We ran r2SCAN+rVV10 with PBEsol's Born charges and ε∞ on rutile TiO2 with 1 Sr for Ti and 1 O vacancy in 8 formula units (lowest arrangement found, stress-free, space group Cm, the ideal rutile cell's axes a ≤ b, single domain at 0 K and fixed strain) (remark: this method missed its lab check; a very soft mode makes the permittivity uncertain along one axis; undoped rutile TiO2 comes out much too soft) and found that its smallest principal component of the static permittivity tensor is 11.8, its second-largest principal static dielectric constant is 29.0 and its largest eigenvalue of the static dielectric tensor is 43.8.

When a rutile TiO2/SnO2 (001) superlattice (3 and 3 cation planes in turn, stress-free, space group Amm2, the ideal rutile cell's axes a ≤ b, single domain at 0 K and fixed strain) is calculated with DFT (LDA) (remark: the same calculation in r2SCAN+rVV10 missed its lab check; the cell is polar, so this may be a frozen ferroelectric's response; undoped rutile TiO2 comes out much too soft), the smallest principal component of the static permittivity tensor is 24.6, the second-largest principal static dielectric constant is 83.3 and the largest eigenvalue of the static dielectric tensor is 85.2.

We ran DFT (LDA) on Hf-substituted perovskite SrTiO3 (3 Hf on Ti sites per 8 formula units) (one stress-free quasi-random supercell, space group: P1, pseudocubic axes: a ≤ b ≤ c, single domain, temperature: 0 K, strain: fixed) (remark: the same calculation in r2SCAN+rVV10 missed its lab check; the cell is polar, so this may be a frozen ferroelectric's response; omits the quantum motion that keeps real SrTiO3 non-polar) and found that its smallest principal component of the static permittivity tensor is 64.0, its second-largest principal static dielectric constant is 95.7 and its largest eigenvalue of the static dielectric tensor is 99.3.

When rutile-type TiO2 with 1 Si substituted for Ti per 8 formula units ((101) film coherently strained to IrO2, space group P-1, ideal rutile axes, single domain, T = 0 K, constant strain) is calculated with DFT-PBEsol (remark: the same calculation in r2SCAN+rVV10 missed its lab check; undoped rutile TiO2 comes out much too soft), the smallest principal component of the static permittivity tensor is 76.0, the second-largest principal static dielectric constant is 105 and the largest eigenvalue of the static dielectric tensor is 157.